Simulation summary

* Cd4HgS4Se (P1, No. 1), bismuth-for-sulfur substitution (site 4 of 4), 1/12 substitution: DFT-PBEsol (remark: doubtful) cell spin magnetic moment 0.178 μB, maximum local spin moment 0.035 μB
* Cs2CaSe2 (C2/c, No. 15), neutral calcium-site vacancy, supercell size: 30 atoms: N12 (remark: doubtful: the moment doesn't fit the electron count, so bands are partly filled on this k-mesh) cell spin magnetic moment 1.505 μB, maximum local spin moment 0.177 μB
* La2TaNbO8 (C2, No. 5), neutral interstitial tantalum, supercell size: 24 atoms: AM05 cell spin magnetic moment 1 μB, maximum local spin moment 0.267 μB
* InF3 (R-3c, No. 167), lead-for-indium substitution, biaxial ε∥ = -1.5% on (0001), doping level 1/8: DFT-PBEsol cell spin magnetic moment 1 μB, maximum local spin moment 0.173 μB
* MnPt8 (I4/mmm, No. 139), neutral manganese antisite on the platinum site (next to 2 Mn and 10 Pt), supercell size: 27 atoms: r2SCAN+rVV10 (remark: doubtful) cell spin magnetic moment 19.64 μB
* Ga3B2As5 (Imm2, No. 44), neutral arsenic-site vacancy (next to 1 B), supercell size: 50 atoms: DFT (LDA) (remark: doubtful) cell spin magnetic moment 0.121 μB, maximum local spin moment 0.019 μB
* Lu2Ge2O7 (C2/m, No. 12), neutral lutetium-site vacancy, supercell size: 33 atoms: BLYP cell spin magnetic moment 3 μB, maximum local spin moment 0.490 μB
* Cd5ZnSe5Te (Pmm2, No. 25), gold-for-cadmium substitution (site 5 of 5), 1/10 substitution: DFT (LDA) (remark: doubtful) cell spin magnetic moment 0.353 μB, maximum local spin moment 0.100 μB
* SiO2 (P212121, No. 19), platinum-for-silicon substitution (site 1 of 2), 12.5% Pt doping: TPSS cell spin magnetic moment 2 μB, maximum local spin moment 0.923 μB
* CaN6 (Fddd, No. 70), selenium-for-nitrogen substitution (3-fold site), 2.08% Se doping: SOGGA11 cell spin magnetic moment 1 μB, maximum local spin moment 0.265 μB
* Ac2SiBr2, neutral Br vacancy in a sheet, 35-atom cell: r2SCAN+D4 (remark: doubtful) cell spin magnetic moment 0.500 μB, maximum local spin moment 0.010 μB
* CuFeI4 (C2, No. 5), manganese-for-iron substitution, 1/6 substitution: r2SCAN+rVV10 cell spin magnetic moment 0.999 μB, maximum local spin moment 4.377 μB
* Pb3O4 (P42/mbc), Bi substituting for Pb (6-fold site), 1 in 12: r2SCAN+rVV10 cell spin magnetic moment 0.998 μB, maximum local spin moment 0.147 μB
* V3O7 (Pmmn, No. 59), neutral oxygen-site vacancy (site 1 of 3), supercell size: 40 atoms: MS1 cell spin magnetic moment 6 μB, maximum local spin moment 1.524 μB
* Ca3N2 (R-3c, No. 167), silver-for-calcium substitution, 1/18 substitution: DFT-PBEsol cell spin magnetic moment 1 μB, maximum local spin moment 0.149 μB
* MgCdZn2Se4 (Cm), Sb substituting for Se (next to 1 Cd, 1 Mg and 2 Zn), 1 in 16: DFT (r2SCAN) cell spin magnetic moment 1 μB, maximum local spin moment 0.281 μB
* monoclinic ZrO2 (P21/c, No. 14), antimony-for-zirconium substitution, 1/16 substitution: DFT (r2SCAN) cell spin magnetic moment 1 μB, maximum local spin moment 0.190 μB
* ZrTi3Se8, neutral titanium-site vacancy in a sheet, supercell size: 36 atoms: SCAN+rVV10 (remark: doubtful: the moment doesn't fit the electron count, so bands are partly filled on this k-mesh) cell spin magnetic moment 1.5 μB, maximum local spin moment 0.368 μB
* SrLaAgSTe2 (Cmcm, No. 63), bismuth-for-tellurium substitution, 1/12 substitution: DFT-PBEsol (remark: doubtful) cell spin magnetic moment 0.221 μB, maximum local spin moment 0.050 μB
* 15R-SiC, zinc-for-silicon substitution (site 3 of 5), 1/35 substitution: DFT (r2SCAN) cell spin magnetic moment 2 μB, maximum local spin moment 0.317 μB
* Ag2HPO4 (P3112, No. 151), nickel-for-silver substitution (5-fold site), 1/6 substitution: DFT-PBEsol (remark: doubtful: the moment doesn't fit the electron count, so bands are partly filled on this k-mesh) cell spin magnetic moment 1.573 μB, maximum local spin moment 1.309 μB
* Ag2PbSnCl6 (R3, No. 146), neutral chlorine-site vacancy (site 1 of 2), supercell size: 30 atoms: DFT (r2SCAN) cell spin magnetic moment 1 μB, maximum local spin moment 0.119 μB
* Mg2CrCo3S8 (R-3m, No. 166), neutral chromium antisite on the cobalt site, supercell size: 28 atoms: DFT (r2SCAN) (remark: not the ground state) cell spin magnetic moment 9 μB, maximum local spin moment 2.836 μB
* K2MnSe2 (Ibam, No. 72), copper-for-manganese substitution, 1/6 substitution: DFT (r2SCAN) (remark: not the ground state) cell spin magnetic moment 24 μB, maximum local spin moment 4.413 μB